Simulation summary

compound; symmetry; case; theory; remark; result
one added water molecule (whole or as two hydroxyls) in amorphous In-Ga-Zn oxide (In:Ga:Zn = 2:1:2); -; at a site beside a void where it rests at charge 0 as two hydroxyls, with O bonded to Zn at 2.09 Å, In at 2.25 Å, In at 2.29 Å, and O bonded to Zn at 1.95 Å, In at 2.30 Å, Fermi level at the conduction band minimum, against water vapour; HISS; "a learned potential made the glass; not checked against measurements, and a related check on crystals missed; without dispersion; one site in one model"; defect formation energy E^f[X^q] for q = 0 -1.19 eV
H-covered Ge(110) surface, apart from the reacting sites; -; reaction SiH3Cl(g) → SiH3* + Cl* (dissociative adsorption) at two bonded surface atoms (bare Ge and bare Ge), 1.36 nm² simulation cell; HSE06-D3(BJ)//r2SCAN+rVV10 with a CCSD(T) cluster correction; not checked against measurements; "adsorption energy before reaction, E(adsorbed) − E(separated) -0.42 eV; reaction energy from separated reactants to product -1.69 eV"
gaseous PdF2; -; name: palladium difluoride; PBE0-D3(BJ)//ωB97X-D3(BJ); "not checked against measurements; a ground state's spin is unsure"; "vertical IP 11.59 eV; adiabatic ionization potential 11.40 eV; vertical EA 3.06 eV; EA_adiab 3.30 eV"
Al2Ti; Cmmm; 0.2 at.% excess Al, with the a axis shorter than b; PBEsol + dilute-defect thermodynamics; the same calculation in r2SCAN missed its lab check on diffusion in compounds; "effective activation energy of Al vacancy diffusion along the c axis at 300 °C (formation + migration) 3.17 eV; apparent c-axis diffusion activation energy at 300 °C, Al antisite–vacancy complex mechanism, formation plus migration 3.38 eV; apparent c-axis diffusion activation energy at 300 °C, Ti antisite–vacancy complex mechanism, formation plus migration 5.55 eV; Q_eff (Al interstitial, ∥ c, 300 °C), formation plus migration 3.59 eV"
a-InGaZnO (In:Ga:Zn = 1:3:2); -; "In atom (neighbours O at 2.09, 2.10, 2.16, 2.19 and 2.23 Å; nearest metal Ga at 3.16 Å; 2.49 Å from the defect) at an O vacancy (charge +1; the missing O was bonded to 3 In and 1 Ga; nearest metals Ga at 1.8 Å, In at 2.4 Å, In at 2.5 Å, In at 2.6 Å and Zn at 3.0 Å)"; r2SCAN meta-GGA; "a learned potential made the glass; this form is never the stable one in HSE06"; "integrated s spin density within the atom's PAW sphere 0.003 electrons; p component of the local spin magnetization in the PAW sphere 0.001 electrons; n_d↑ − n_d↓ in the atom's PAW sphere 0.002 electrons"
O-precovered Mo(110) (θ = 0.5 ML, threefold hollows, 2×1 structure); -; reaction SiMe3(NMe2) → SiMe3* + NMe2* (SiMe3(NMe2) = (dimethylamino)trimethylsilane), 1.12 nm² periodic slab model; r2SCAN+rVV10; -; "Si–N separation at the saddle point for the bond that breaks 2.17 Å; lower limit on the imaginary-mode wavenumber at the TS 44 cm-1"
clean (111) surface of aluminum; -; N atom (bonded to 2 C and Si, and to Al of the surface) of intact adsorbed SiMe3(NMe2), surface coverage 0.91 nm⁻²; PBEsol ΔSCF on r2SCAN+rVV10 geometries; "not checked against measurements; the hole is probably overscreened in this small cell"; shift in nitrogen 1s binding energy, after adding the work function of the surface without adsorbate, from that of N bonded to 2 C and one Si in N,N-dimethyltrimethylsilylamine vapour 0.40 eV
tetragonal P4mm PbTiO3(001) slab between two TiN(001) contacts held at the same potential; -; 17 cation planes thick, ending in PbO, rock-salt TiN strained to fit the film, abrupt single-domain model; PBEsol with a finer k-mesh on r2SCAN+rVV10 geometries; "the same calculation in HSE06 missed its lab check; the electrode is strained by up to 8.1%; carriers spilled into the film in r2SCAN+rVV10, so barriers and fields reflect a pinned band edge, not the interface"; "electron injection barrier at the electrode from which the polarization points away -0.07 eV; electron Schottky barrier height with polarization pointing toward the interface -0.01 eV; hole Schottky barrier height with polarization pointing away from the interface 1.77 eV; hole SBH at the interface on the head side of the polarization vector 1.70 eV"
one Ir atom on free-standing monolayer 1H-MoS2 with one S vacancy in the upper face, at 6% biaxial tension; -; -; RPBE on r2SCAN+rVV10 geometries; the same calculation in r2SCAN+rVV10 missed its lab check; "binding energy at the global-minimum site with respect to the free atom, positive if bound 5.43 eV; transition-state energy for penetration relative to the free atom -3.90 eV"
gas-phase reaction In(OEt) → InH + MeCHO; -; -; r2SCAN-D4//PBE0-D3(BJ); not checked against measurements; enthalpy change of the reaction at 298 K 169.9 kJ mol⁻¹
AlN (aluminum nitride); -; Al-on-N antisite defect, charge +1, spin 3/2, about C3v symmetry, nucleus: Al with 4 N at 1.85 to 1.95 Å and 1 Al at 2.61 Å, 4.58 Å from the atom with the most spin, mean of 3 alike; PBEsol on HSE06 geometries; -; integrated spin magnetization in the atom's Voronoi volume 0.012 electrons
β-Si3N4(0001) with 6.0 OH and 6.0 NH per nm², in which F has replaced 6.0 OH per nm²; -; removal of one surface atom as SiF4(g), in-plane supercell area: 1.50 nm2; RPBE//r2SCAN+rVV10; "not checked against measurements; an upper bound; the starting surface has a lower form"; energy required for removal at the least strongly held site found, any ligands being taken from the surface 6.67 eV